[DFT-LDA] tetragonal PbTiO3, sheared by +3% between the [110] and [001] axes: calculated E_g^dir = 2.870 eV